{"compound": "Ir6CrMn", "space_group": "P-6m2", "method": "LDA", "remark": "doubtful: it includes the strain energy of another functional's geometry", "formation energy per atom [eV per atom]": -0.14}
{"compound": "AlGa2InP4", "space_group": "P3m1", "method": "HSE06", "computed energy gap [eV]": 1.85}
{"compound": "Au2CsP", "space_group": "Cmcm", "system": "(010) surface plane, 14.4 Å thin film", "method": "HSE06", "ionization potential [eV]": 3.47}
{"compound": "MoWZrN2", "space_group": "Cc", "system": "(010) surface plane, 5.2 Å thin film", "method": "PBEsol+DMFT", "highest long-lived on-site d-electron moment in the paramagnetic (PM) phase [μB]": 0.129, "highest instantaneous on-site magnetic moment of the d electrons [μB]": 1.745}
{"compound": "PtSSe", "space_group": "C2/m", "system": "Te_Se defect (site 1 of 2), on 1 of 8 sublattice sites", "method": "rVV10", "remark": "doubtful: it relaxed to a cell whose proportions differ from the given one's by over 8%", "near-Fermi-level density of states (DOS, window half-width ≈ 0.4 eV) [states/eV per atom]": 0.207}
{"compound": "Sn3Ge7Si6", "space_group": "Cm", "system": "P_Ge defect (site 2 of 7), on 1 of 14 sublattice sites", "method": "r2SCAN", "remark": "doubtful", "substitution energy [eV]": 0.33}
{"compound": "MgZr3N", "space_group": "Pmmm", "system": "neutral B interstitial, 30-atom cell, from the pure elements", "method": "PET-MAD-S 1.6 (machine-learned potential)", "E_form [eV]": -0.38}
{"compound": "barium indium oxide", "space_group": "C2/m", "system": "Mg_In defect, on 1 of 8 sublattice sites", "method": "r2SCAN", "net μ_spin per cell [μB]": 1, "maximum spin magnetic moment on a single atom [μB]": 0.704}
{"compound": "MnMg3O4", "space_group": "I4/mmm", "system": "(100) surface plane, 4.3 Å thin film", "method": "r2SCAN", "remark": "not the ground state", "CBM depth below vacuum [eV]": 1.93}
{"compound": "RhLaMgSi2", "space_group": "I-4m2", "system": "Sn_Si defect, on 1 of 10 sublattice sites", "method": "optB88-vdW", "near-Fermi-level density of states (DOS, window half-width ≈ 0.4 eV) [states/eV per atom]": 0.504}
{"compound": "Cd2MgSe3", "space_group": "P-3m1", "system": "(10-10) surface plane, 13.7 Å thin film", "method": "TASK", "CBM depth below vacuum [eV]": 4.54}
{"compound": "GdNaSe2", "space_group": "R-3m", "system": "(11-20) surface plane, 6.2 Å thin film", "method": "HSE06", "net spin moment [μB/atom]": 1.75}
{"compound": "GaBa", "space_group": "P63/mmc", "system": "(11-20) surface plane, 11.2 Å thin film", "method": "PET-MAD-S 1.6 (machine-learned potential)", "surface formation energy [J/m^2]": 0.60}
{"compound": "Sn6MgBa2", "space_group": "P-3m1", "system": "(10-10) surface plane, 12.0 Å thin film", "method": "r2SCAN", "remark": "doubtful", "near-Fermi-level density of states (DOS, window half-width ≈ 0.2 eV) [states/eV per atom]": 0.355}
{"compound": "dichlorodioxomolybdenum(VI)", "space_group": "Pmc21", "system": "free-standing 2D crystal, 2 ML", "method": "HSE06", "computed energy gap [eV]": 3.27}
{"compound": "alpha-diantimony tritelluride", "method": "MS2", "computed occupied-unoccupied gap [eV]": 0.158}